YBi2O4Cl (P4/mmm, #123) by MACE-MPA-0 (machine-learned potential) -> modulus of rigidity (Hill average) 26.89 GPa, E_Hill 71.19 GPa, elastic modulus C11 161.8 GPa, elastic modulus C12 84.89 GPa, elastic modulus C13 31.99 GPa, elastic modulus C33 67.99 GPa
defect chalcopyrite ZnIn2Se4 by PBE -> modulus of rigidity (Hill average) 16.82 GPa, E_Hill 42.21 GPa, elastic modulus C11 41.61 GPa, elastic modulus C12 23.21 GPa, elastic modulus C13 21.15 GPa
KFeF3 (Pm-3m, #221) by SevenNet-0 (machine-learned potential) (remark: not the ground state) -> modulus of rigidity (Hill average) 16.83 GPa, E_Hill 45.87 GPa, polycrystalline Poisson's ratio ν (Hill average) 0.363, polycrystalline longitudinal sound velocity 4.747 km s⁻¹, v_t (polycrystal) 2.204 km s⁻¹, elastic Debye temperature θ_D 302.6 K
Bh CoPt (P-6m2) by EAM (force field) -> modulus of rigidity (Hill average) 59.62 GPa, E_Hill 165.3 GPa, elastic modulus C11 336.4 GPa, elastic modulus C12 225.5 GPa, elastic modulus C13 187.8 GPa, elastic modulus C33 311.6 GPa [experiment: CoPt (phase not stated): Young's modulus = 196.13 GPa (tempered after quenching, partly ordered)]
Cs2HfBr3I3 (R3m, #160) by SevenNet-l3i5 (machine-learned potential) -> modulus of rigidity (Hill average) 3.24 GPa, E_Hill 8.50 GPa, elastic modulus C11 11.55 GPa, elastic modulus C12 5.14 GPa, elastic modulus C13 5.03 GPa, elastic modulus C33 14.06 GPa
ZrGeO4 (Pmn21, #31) by rigid-ion Morse (force field) -> modulus of rigidity (Hill average) 120.8 GPa, E_Hill 315.3 GPa, polycrystalline Poisson's ratio ν (Hill average) 0.305, polycrystalline longitudinal sound velocity 8.700 km s⁻¹, v_t (polycrystal) 4.606 km s⁻¹, elastic Debye temperature θ_D 687.6 K
alpha-SnSe (Pnma, #62) by r2SCAN+rVV10 -> modulus of rigidity (Hill average) 19.27 GPa, E_Hill 47.58 GPa, polycrystalline Poisson's ratio ν (Hill average) 0.235 [experiment: shear modulus = 16 GPa (α), Young's modulus = 39 GPa (α), Poisson's ratio = 0.22 (α)]
Ga3NPAs (P3m1, #156) by SevenNet-l3i5 (machine-learned potential) -> modulus of rigidity (Hill average) 31.30 GPa, E_Hill 82.58 GPa, elastic modulus C11 116.8 GPa, elastic modulus C12 60.53 GPa, elastic modulus C13 48.71 GPa, elastic modulus C33 135.3 GPa
In6P5As (P3m1, #156) by GFN1-xTB (tight binding) -> modulus of rigidity (Hill average) 21.52 GPa, E_Hill 58.17 GPa, elastic modulus C11 97.46 GPa, elastic modulus C12 53.54 GPa, elastic modulus C13 44.28 GPa, elastic modulus C33 107.7 GPa
BaAl2SnO6 (R3, #146) by MACE-MPA-0 (machine-learned potential) -> modulus of rigidity (Hill average) 65.35 GPa, E_Hill 169.9 GPa, elastic modulus C11 294.2 GPa, elastic modulus C12 112.4 GPa, elastic modulus C13 48.58 GPa, elastic modulus C33 274.6 GPa
FeCo3GeSi3 (R3, #146) by PET-OMat-S (machine-learned potential) -> modulus of rigidity (Hill average) 104.0 GPa, E_Hill 264.6 GPa, elastic modulus C11 330.9 GPa, elastic modulus C12 121.6 GPa, elastic modulus C13 124.8 GPa, elastic modulus C33 334.9 GPa
ordered Ta0.75Nb0.25N (P3m1, #156) by MACE-MPA-0 (machine-learned potential) -> modulus of rigidity (Hill average) 35.90 GPa, E_Hill 102.3 GPa, elastic modulus C11 264.9 GPa, elastic modulus C12 194.1 GPa, elastic modulus C13 211.8 GPa, elastic modulus C33 283.4 GPa